Relaxed structures from a DFT study of MoF6 adsorbed on fluorinated rutile SnO2(110), with 4.7 terminal F and 4.7 bridging F per nm²

They can include metastable forms and reference structures, such as a clean host or a free molecule. Learned potentials proposed many of the starting structures, and made any amorphous part.

A slab (F30MoO84Sn48), relaxed in r2SCAN+rVV10 with the first 78 atoms held:
163
Lattice="11.7086 0 0 4.0184 10.9974 0 0 0 35" pbc="T T F"
F 2.622 1.834 5.001
F 5.241 3.667 5.001
F 7.865 5.499 5.001
F 10.487 7.33 5.001
F 13.108 9.16 5.001
F 4.019 10.996 5
F 7.162 0.92 5.77
F 9.783 2.751 5.77
F 12.404 4.586 5.769
F 3.317 6.419 5.77
F 5.939 8.251 5.77
F 8.559 10.085 5.769
Sn 11.705 0.003 6.897
Sn 2.618 1.837 6.897
Sn 5.239 3.67 6.898
Sn 7.86 5.502 6.898
Sn 10.481 7.336 6.897
Sn 13.102 9.168 6.897
O 9.626 0.186 7.003
O 4.697 1.655 7.011
O 12.247 2.019 7.004
O 7.318 3.487 7.01
O 3.159 3.853 7.006
O 9.939 5.321 7.011
O 5.781 5.686 7.006
O 12.559 7.154 7.012
O 8.402 7.519 7.005
O 3.473 8.987 7.01
O 11.023 9.352 7.005
O 6.094 10.82 7.011
Sn 5.851 0.004 7.1
Sn 8.472 1.837 7.101
Sn 11.093 3.67 7.098
Sn 13.714 5.503 7.1
Sn 4.627 7.336 7.1
Sn 7.248 9.169 7.099
O 7.161 0.921 8.353
O 9.782 2.755 8.352
O 12.402 4.587 8.352
O 3.316 6.42 8.352
O 5.937 8.254 8.352
O 8.558 10.087 8.352
O 11.704 0.006 8.982
O 2.617 1.838 8.983
O 5.239 3.671 8.984
O 7.86 5.503 8.984
O 10.481 7.336 8.983
O 13.102 9.17 8.983
Sn 1.308 0.92 10.277
Sn 3.929 2.753 10.277
Sn 6.55 4.586 10.278
Sn 9.171 6.419 10.278
Sn 11.792 8.252 10.277
Sn 14.413 10.085 10.277
O 9.217 0.771 10.363
Sn 7.162 0.921 10.416
O 5.106 1.071 10.364
O 11.839 2.604 10.364
Sn 9.783 2.753 10.415
O 7.727 2.903 10.363
O 2.751 4.437 10.364
Sn 12.404 4.586 10.414
O 10.348 4.736 10.364
O 5.373 6.27 10.362
Sn 3.317 6.42 10.415
O 12.969 6.569 10.362
O 7.994 8.103 10.363
Sn 5.938 8.252 10.415
O 3.882 8.402 10.363
O 10.614 9.936 10.362
Sn 8.559 10.085 10.415
O 6.503 10.235 10.362
O 11.706 0.004 11.594
O 2.618 1.837 11.595
O 5.239 3.671 11.595
O 7.86 5.504 11.595
O 10.482 7.336 11.595
O 13.102 9.169 11.594
O 7.161 0.923 12.453
O 9.782 2.755 12.453
O 12.403 4.587 12.453
O 3.317 6.421 12.453
O 5.936 8.253 12.453
O 8.557 10.087 12.453
Sn 11.705 0.006 13.63
Sn 2.618 1.838 13.632
Sn 5.239 3.671 13.633
Sn 7.859 5.504 13.631
Sn 10.482 7.338 13.635
Sn 13.1 9.169 13.635
O 9.649 0.153 13.684
O 4.674 1.688 13.685
O 12.271 1.988 13.682
O 7.295 3.521 13.685
O 3.183 3.82 13.683
O 9.916 5.355 13.69
O 5.803 5.653 13.683
O 12.537 7.187 13.682
O 8.426 7.486 13.685
O 3.448 9.02 13.689
O 11.046 9.32 13.679
O 6.071 10.853 13.685
Sn 5.851 0.005 13.769
Sn 8.472 1.838 13.771
Sn 11.093 3.671 13.771
Sn 13.714 5.504 13.77
Sn 4.626 7.337 13.772
Sn 7.248 9.169 13.77
O 7.161 0.919 15.064
O 9.785 2.75 15.064
O 12.405 4.587 15.065
O 3.316 6.418 15.065
O 5.941 8.25 15.064
O 8.56 10.085 15.064
O 11.704 0.011 15.691
O 2.617 1.84 15.695
O 5.237 3.672 15.695
O 7.854 5.506 15.691
O 10.485 7.348 15.699
O 13.091 9.17 15.699
Sn 1.307 0.923 16.947
Sn 3.927 2.756 16.948
Sn 6.548 4.588 16.948
Sn 9.17 6.418 16.937
Sn 14.415 10.086 16.936
O 9.238 0.738 17.044
O 5.082 1.105 17.042
O 11.862 2.573 17.045
O 7.704 2.939 17.032
O 2.773 4.407 17.046
O 10.323 4.766 17.03
O 5.394 6.238 17.045
O 12.944 6.605 17.046
O 8.018 8.073 17.044
Sn 11.789 8.257 16.974
O 3.863 8.436 17.03
O 6.477 10.269 17.032
Sn 7.161 0.926 17.148
O 10.634 9.909 17.055
Sn 8.555 10.088 17.148
Sn 9.783 2.754 17.15
Sn 12.401 4.59 17.151
Sn 3.315 6.423 17.151
Sn 5.938 8.253 17.15
F 11.705 0.003 18.272
F 2.619 1.837 18.278
F 5.239 3.669 18.278
F 7.862 5.503 18.272
F 10.475 7.305 18.275
F 13.135 9.164 18.275
F 7.159 0.971 19.048
F 9.777 2.758 19.047
F 12.395 4.591 19.049
F 3.316 6.43 19.049
F 5.935 8.26 19.047
F 8.513 10.104 19.048
F 11.056 9.307 19.972
F 5.715 0.195 21.317
F 9.256 8.683 21.686
Mo 10.746 9.741 21.739
F 12.251 10.776 21.7
F 11.756 8.293 22.229
F 10.493 10.09 23.512

A slab (F30MoO84Sn48), relaxed in r2SCAN+rVV10 with the first 78 atoms held:
163
Lattice="11.7086 0 0 4.0184 10.9974 0 0 0 35" pbc="T T F"
F 2.622 1.834 5.001
F 5.241 3.667 5.001
F 7.865 5.499 5.001
F 10.487 7.33 5.001
F 13.108 9.16 5.001
F 4.019 10.996 5
F 7.162 0.92 5.77
F 9.783 2.751 5.77
F 12.404 4.586 5.769
F 3.317 6.419 5.77
F 5.939 8.251 5.77
F 8.559 10.085 5.769
Sn 11.705 0.003 6.897
Sn 2.618 1.837 6.897
Sn 5.239 3.67 6.898
Sn 7.86 5.502 6.898
Sn 10.481 7.336 6.897
Sn 13.102 9.168 6.897
O 9.626 0.186 7.003
O 4.697 1.655 7.011
O 12.247 2.019 7.004
O 7.318 3.487 7.01
O 3.159 3.853 7.006
O 9.939 5.321 7.011
O 5.781 5.686 7.006
O 12.559 7.154 7.012
O 8.402 7.519 7.005
O 3.473 8.987 7.01
O 11.023 9.352 7.005
O 6.094 10.82 7.011
Sn 5.851 0.004 7.1
Sn 8.472 1.837 7.101
Sn 11.093 3.67 7.098
Sn 13.714 5.503 7.1
Sn 4.627 7.336 7.1
Sn 7.248 9.169 7.099
O 7.161 0.921 8.353
O 9.782 2.755 8.352
O 12.402 4.587 8.352
O 3.316 6.42 8.352
O 5.937 8.254 8.352
O 8.558 10.087 8.352
O 11.704 0.006 8.982
O 2.617 1.838 8.983
O 5.239 3.671 8.984
O 7.86 5.503 8.984
O 10.481 7.336 8.983
O 13.102 9.17 8.983
Sn 1.308 0.92 10.277
Sn 3.929 2.753 10.277
Sn 6.55 4.586 10.278
Sn 9.171 6.419 10.278
Sn 11.792 8.252 10.277
Sn 14.413 10.085 10.277
O 9.217 0.771 10.363
Sn 7.162 0.921 10.416
O 5.106 1.071 10.364
O 11.839 2.604 10.364
Sn 9.783 2.753 10.415
O 7.727 2.903 10.363
O 2.751 4.437 10.364
Sn 12.404 4.586 10.414
O 10.348 4.736 10.364
O 5.373 6.27 10.362
Sn 3.317 6.42 10.415
O 12.969 6.569 10.362
O 7.994 8.103 10.363
Sn 5.938 8.252 10.415
O 3.882 8.402 10.363
O 10.614 9.936 10.362
Sn 8.559 10.085 10.415
O 6.503 10.235 10.362
O 11.706 0.004 11.594
O 2.618 1.837 11.595
O 5.239 3.671 11.595
O 7.86 5.504 11.595
O 10.482 7.336 11.595
O 13.102 9.169 11.594
O 7.16 0.922 12.454
O 9.782 2.756 12.453
O 12.403 4.589 12.453
O 3.316 6.42 12.453
O 5.938 8.254 12.453
O 8.557 10.087 12.453
Sn 11.703 0.004 13.635
Sn 2.617 1.839 13.63
Sn 5.239 3.671 13.633
Sn 7.86 5.504 13.633
Sn 10.481 7.337 13.631
Sn 13.104 9.171 13.635
O 9.648 0.156 13.678
O 4.674 1.689 13.685
O 12.27 1.986 13.684
O 7.295 3.522 13.685
O 3.183 3.821 13.683
O 9.916 5.354 13.685
O 5.804 5.653 13.684
O 12.537 7.188 13.69
O 8.425 7.486 13.683
O 3.45 9.02 13.682
O 11.047 9.319 13.685
O 6.07 10.853 13.69
Sn 5.851 0.005 13.771
Sn 8.472 1.838 13.769
Sn 11.093 3.671 13.77
Sn 13.714 5.504 13.771
Sn 4.627 7.337 13.771
Sn 7.247 9.169 13.772
O 7.163 0.921 15.064
O 9.783 2.753 15.064
O 12.406 4.583 15.064
O 3.318 6.42 15.065
O 5.937 8.251 15.066
O 8.562 10.082 15.064
O 11.693 0.006 15.699
O 2.617 1.844 15.691
O 5.238 3.673 15.695
O 7.858 5.505 15.696
O 10.475 7.34 15.691
O 13.106 9.181 15.699
Sn 1.309 0.922 16.936
Sn 3.928 2.756 16.948
Sn 6.548 4.59 16.949
Sn 9.169 6.421 16.948
Sn 11.791 8.251 16.936
O 5.08 1.105 17.032
O 11.859 2.571 17.045
O 7.703 2.938 17.042
O 2.774 4.406 17.045
O 10.325 4.772 17.032
O 5.394 6.24 17.047
O 12.944 6.599 17.03
O 8.015 8.071 17.045
O 3.856 8.439 17.046
O 10.639 9.906 17.045
Sn 14.41 10.09 16.974
O 6.484 10.269 17.03
O 9.237 0.744 17.055
Sn 7.158 0.924 17.148
Sn 9.782 2.759 17.148
Sn 12.403 4.587 17.15
Sn 3.313 6.423 17.151
Sn 5.936 8.257 17.152
Sn 8.559 10.086 17.15
F 0.029 0 18.275
F 2.617 1.836 18.272
F 5.24 3.67 18.278
F 7.86 5.502 18.278
F 10.483 7.337 18.272
F 13.096 9.137 18.275
F 7.116 0.94 19.049
F 9.78 2.803 19.048
F 12.398 4.593 19.047
F 3.307 6.425 19.049
F 5.936 8.264 19.049
F 8.556 10.094 19.048
F 9.661 0.139 19.966
F 8.344 2.021 21.323
Mo 9.36 0.569 21.736
F 10.864 1.605 21.689
F 11.889 10.508 21.688
F 14.391 10.118 22.217
F 9.117 0.915 23.511

A slab (F30MoO84Sn48), relaxed in r2SCAN+rVV10 with the first 78 atoms held:
163
Lattice="11.7086 0 0 4.0184 10.9974 0 0 0 35" pbc="T T F"
F 2.622 1.834 5.001
F 5.241 3.667 5.001
F 7.865 5.499 5.001
F 10.487 7.33 5.001
F 13.108 9.16 5.001
F 4.019 10.996 5
F 7.162 0.92 5.77
F 9.783 2.751 5.77
F 12.404 4.586 5.769
F 3.317 6.419 5.77
F 5.939 8.251 5.77
F 8.559 10.085 5.769
Sn 11.705 0.003 6.897
Sn 2.618 1.837 6.897
Sn 5.239 3.67 6.898
Sn 7.86 5.502 6.898
Sn 10.481 7.336 6.897
Sn 13.102 9.168 6.897
O 9.626 0.186 7.003
O 4.697 1.655 7.011
O 12.247 2.019 7.004
O 7.318 3.487 7.01
O 3.159 3.853 7.006
O 9.939 5.321 7.011
O 5.781 5.686 7.006
O 12.559 7.154 7.012
O 8.402 7.519 7.005
O 3.473 8.987 7.01
O 11.023 9.352 7.005
O 6.094 10.82 7.011
Sn 5.851 0.004 7.1
Sn 8.472 1.837 7.101
Sn 11.093 3.67 7.098
Sn 13.714 5.503 7.1
Sn 4.627 7.336 7.1
Sn 7.248 9.169 7.099
O 7.161 0.921 8.353
O 9.782 2.755 8.352
O 12.402 4.587 8.352
O 3.316 6.42 8.352
O 5.937 8.254 8.352
O 8.558 10.087 8.352
O 11.704 0.006 8.982
O 2.617 1.838 8.983
O 5.239 3.671 8.984
O 7.86 5.503 8.984
O 10.481 7.336 8.983
O 13.102 9.17 8.983
Sn 1.308 0.92 10.277
Sn 3.929 2.753 10.277
Sn 6.55 4.586 10.278
Sn 9.171 6.419 10.278
Sn 11.792 8.252 10.277
Sn 14.413 10.085 10.277
O 9.217 0.771 10.363
Sn 7.162 0.921 10.416
O 5.106 1.071 10.364
O 11.839 2.604 10.364
Sn 9.783 2.753 10.415
O 7.727 2.903 10.363
O 2.751 4.437 10.364
Sn 12.404 4.586 10.414
O 10.348 4.736 10.364
O 5.373 6.27 10.362
Sn 3.317 6.42 10.415
O 12.969 6.569 10.362
O 7.994 8.103 10.363
Sn 5.938 8.252 10.415
O 3.882 8.402 10.363
O 10.614 9.936 10.362
Sn 8.559 10.085 10.415
O 6.503 10.235 10.362
O 11.706 0.004 11.594
O 2.618 1.837 11.595
O 5.239 3.671 11.595
O 7.86 5.504 11.595
O 10.482 7.336 11.595
O 13.102 9.169 11.594
O 7.16 0.923 12.451
O 9.784 2.757 12.453
O 12.403 4.587 12.453
O 3.317 6.42 12.453
O 5.938 8.253 12.454
O 8.555 10.085 12.453
Sn 11.705 0.004 13.634
Sn 2.618 1.837 13.633
Sn 5.239 3.67 13.632
Sn 7.861 5.503 13.633
Sn 10.483 7.336 13.634
Sn 13.102 9.169 13.635
O 9.649 0.154 13.678
O 4.674 1.687 13.685
O 12.271 1.985 13.683
O 7.296 3.52 13.685
O 3.184 3.818 13.683
O 9.917 5.353 13.69
O 5.805 5.652 13.683
O 12.538 7.186 13.687
O 8.427 7.485 13.683
O 3.45 9.019 13.687
O 11.046 9.319 13.678
O 6.071 10.851 13.69
Sn 5.85 0.002 13.764
Sn 8.475 1.838 13.764
Sn 11.095 3.669 13.773
Sn 13.715 5.502 13.771
Sn 4.628 7.335 13.771
Sn 7.249 9.168 13.773
O 7.165 0.916 15.054
O 9.785 2.745 15.066
O 12.408 4.579 15.064
O 3.319 6.416 15.063
O 5.943 8.246 15.065
O 8.567 10.08 15.067
O 11.694 0.013 15.698
O 2.617 1.839 15.696
O 5.239 3.671 15.694
O 7.859 5.505 15.696
O 10.478 7.35 15.698
O 13.094 9.181 15.697
Sn 1.307 0.919 16.949
Sn 3.928 2.756 16.948
Sn 6.548 4.588 16.948
Sn 9.172 6.419 16.949
O 5.089 1.105 17.029
O 11.859 2.569 17.05
O 7.7 2.931 17.029
O 2.776 4.405 17.044
O 10.326 4.768 17.031
O 5.395 6.236 17.044
O 12.943 6.595 17.026
Sn 11.793 8.252 16.959
O 3.866 8.435 17.026
Sn 14.414 10.084 16.958
O 6.481 10.267 17.031
O 9.225 0.735 17.067
Sn 7.159 0.925 17.127
Sn 3.314 6.423 17.149
O 8.02 8.072 17.05
O 10.647 9.916 17.067
Sn 9.783 2.755 17.152
Sn 12.405 4.585 17.151
Sn 5.939 8.251 17.151
Sn 8.558 10.086 17.153
F 0.003 0.003 18.277
F 2.623 1.833 18.276
F 5.243 3.665 18.277
F 7.863 5.497 18.276
F 10.481 7.33 18.278
F 13.154 9.096 18.258
F 9.748 2.782 19.048
F 12.4 4.587 19.047
F 3.31 6.429 19.046
F 5.939 8.257 19.048
F 8.545 10.127 19.048
F 7.072 1.048 19.054
F 9.233 0.033 20.041
F 11.305 9.669 20.042
Mo 7.79 0.026 21.209
F 6.023 0.487 21.312
F 7.957 1.845 21.307
F 9.139 0.097 22.45
F 11.288 9.776 22.45
